Ta-W-Ru compound Ta2W3Ru2 (#166) by PBEsol => density of states N(E) averaged over approximately EF ± 0.2 eV 0.842 states/eV per atom, G_VRH 103.6 GPa, modulus of elasticity (Hill average) 277.6 GPa, elastic stiffness constant C11 436.7 GPa, elastic stiffness constant C12 237.8 GPa, elastic stiffness constant C13 191.6 GPa
ZrCoGe2Si2 (#160), using the TiCoGe2Si2 cell parameters by HSE06 => density of states N(E) averaged over approximately EF ± 0.2 eV 0.200 states/eV per atom
magnesium tantalum nitride MgTaN2 (#166) by HSEsol+SOC => density of states N(E) averaged over approximately EF ± 0.2 eV 0.218 states/eV per atom, average Fermi velocity 7.815 10⁵ m/s
barium titanium nitride BaTi2N3 (#71) by LDA (VWN) => density of states N(E) averaged over approximately EF ± 0.2 eV 0.386 states/eV per atom
Ge2N2S (#139) by AM05 => density of states N(E) averaged over approximately EF ± 0.2 eV 0.401 states/eV per atom
Ta-Mo compound TaMo5 (#10), +2% [100] uniaxial strain by LDA (VWN) => density of states N(E) averaged over approximately EF ± 0.2 eV 0.522 states/eV per atom
Hf-Ru-Co-Zn compound HfRuCoZn (#216) by HSE06 => density of states N(E) averaged over approximately EF ± 0.2 eV 0.526 states/eV per atom, average Fermi velocity 5.390 10⁵ m/s, G_VRH 73.76 GPa, modulus of elasticity (Hill average) 195.4 GPa, elastic stiffness constant C11 272.1 GPa, elastic stiffness constant C12 142.3 GPa
Co-Ga-Al compound CoGaAl2 (#63) by PBEsol => density of states N(E) averaged over approximately EF ± 0.2 eV 0.382 states/eV per atom, G_VRH 56.58 GPa, modulus of elasticity (Hill average) 146.2 GPa, VRH Poisson's ratio 0.292, polycrystalline longitudinal sound velocity 5.933 km/s, transverse wave speed cT in a polycrystalline solid 3.214 km/s
Li-Ni compound LiNi (#166), using the MgNi cell parameters by HSE06 => density of states N(E) averaged over approximately EF ± 0.2 eV 0.286 states/eV per atom, spin polarization near the Fermi level -25.56 %, max. atomic spin moment ms 0.830 μ_B
InGa4N3Sb2 (#160) by r²SCAN => density of states N(E) averaged over approximately EF ± 0.2 eV 0.263 states/eV per atom
Mg-Pd-Al compound Mg5PdAl (#123) by r²SCAN+SOC => density of states N(E) averaged over approximately EF ± 0.2 eV 0.316 states/eV per atom
Hf-W compound Hf2W (#12) by HSE06 => density of states N(E) averaged over approximately EF ± 0.2 eV 0.937 states/eV per atom
TaPtAl (Imma) by optPBE-vdW => density of states N(E) averaged over approximately EF ± 0.2 eV 0.598 states/eV per atom
Zr-Au-Ag compound ZrAuAg2 (#119) by r²SCAN-L => density of states N(E) averaged over approximately EF ± 0.2 eV 0.685 states/eV per atom, average Fermi velocity 3.979 10⁵ m/s
barium lanthanum palladium antimonide BaLaPd2Sb2 (#164) by HSE06 => density of states N(E) averaged over approximately EF ± 0.2 eV 0.256 states/eV per atom, G_VRH 27.68 GPa, modulus of elasticity (Hill average) 72.98 GPa, elastic stiffness constant C11 125.0 GPa, elastic stiffness constant C12 79.26 GPa, elastic stiffness constant C13 33.19 GPa
lanthanum copper silicide LaCuSi (#194), -4.5% [11-20] uniaxial strain by PBEsol => density of states N(E) averaged over approximately EF ± 0.2 eV 0.779 states/eV per atom, strain-induced change in total energy 14.57 meV per atom, tension-positive uniaxial stress -3.767 GPa